O vacancy decorated with 2 H atoms near the (001) interface of monoclinic HfO2 on amorphous SiO2, 0.2 Å from interface 1 in m-HfO2 / DFT-r2SCAN (remark: one site in one model; one charge is only metastable; the passivant doesn't stay bonded at the defect; the defect moves or rebonds away from this site; a nearby site is lower; a lower state of another sort isn't counted; the same calculation in HSE06 missed its lab check) / transition level above valence band of monoclinic HfO2 (+4/+3): 4.95 eV